Formula	Symmetry	Method	Remark	Relative energy E_rel (reference: C2/m ordering) [meV atom⁻¹]
PbSnTe2	P2/m	MS-B86bl	doubtful: it includes the strain energy of another functional's geometry	2.959